{"compound": "Pb2Ca2AsP", "space_group": "P4mm", "method": "LDA", "volume per atom [A^3/atom]": 26.0}
{"compound": "CoAu2Ni2 intermetallic", "space_group": "I4mm", "method": "EAM (force field)", "volume per atom [A^3/atom]": 13.4}
{"compound": "LiHg2InSe2S2", "space_group": "C2", "system": "1 + 1 superlattice", "method": "r²SCAN", "volume per atom [A^3/atom]": 26.0}
{"compound": "YbPtPb2 intermetallic", "space_group": "P4/mmm", "method": "MACE-MPA-0 (machine-learned potential)", "volume per atom [A^3/atom]": 24.5}
{"compound": "BaSrGaNbO6", "space_group": "F-43m", "system": "1 + 1 superlattice", "method": "HSE06", "volume per atom [A^3/atom]": 12.6}
{"compound": "Cs2Cd2SbBi", "space_group": "P4mm", "method": "r²SCAN", "volume per atom [A^3/atom]": 38.2}
{"compound": "MnCoRu4Sb2 (manganese cobalt ruthenium antimonide)", "space_group": "P4/mmm", "system": "(2+2) SL", "method": "PET-OMat-S (machine-learned potential)", "remark": "not the ground state", "volume per atom [A^3/atom]": 15.0}
{"compound": "MnCr intermetallic", "space_group": "Pm-3m", "system": "(1+1) SL", "method": "MEAM (force field)", "volume per atom [A^3/atom]": 12.2}
{"compound": "Si2SnGe", "space_group": "P-4m2", "system": "(2+2) SL", "method": "MACE-MPA-0 (machine-learned potential)", "volume per atom [A^3/atom]": 24.5}
{"compound": "CdGeN2", "space_group": "I-42d", "method": "PBEsol", "volume per atom [A^3/atom]": 13.0}
{"compound": "ZrTiO4 (zirconium titanium oxide)", "space_group": "Pmn21", "system": "(2+2) SL", "method": "rigid-ion Morse (force field)", "volume per atom [A^3/atom]": 12.5}
{"compound": "TaAlSi (tantalum aluminum silicide)", "space_group": "P21/m", "system": "(4+4) SL", "method": "r²SCAN", "volume per atom [A^3/atom]": 15.4}
{"compound": "NbP2 (niobium phosphide)", "space_group": "C2/m", "method": "PBEsol", "volume per atom [A^3/atom]": 15.6}
{"compound": "MgTaPt2 intermetallic", "space_group": "P4/mmm", "method": "OFR2", "volume per atom [A^3/atom]": 15.6}
{"compound": "La2Ni4InPb intermetallic", "space_group": "P2/m", "system": "(2+2) SL", "method": "PBEsol", "volume per atom [A^3/atom]": 19.2}
{"compound": "Mn4Al2InGa intermetallic", "space_group": "P4/mmm", "system": "(1+1) SL", "method": "rVV10", "volume per atom [A^3/atom]": 14.3}